First-principles data

PBEsol ΔSCF on r²SCAN+rVV10 geometries run on amorphous HfO2 bearing 6.7 fluorine atoms per square nanometer, surface F atom (bonded to Hf; accepting an H bond from N; 1.7 Å below the adsorbate-free surface's top heavy atom) beside intact adsorbed N2H4, θ = 0.84 nm⁻² (remark: its lab check passed, but had no case like this; one small patch, and a learned potential made the glass; the surface is metastable, as it has a lower form; a bond of the surface opens) finished: F 1s binding energy (referenced to the vacuum level of the adsorbate-free surface, calibrated to one measured line) = 690.76 eV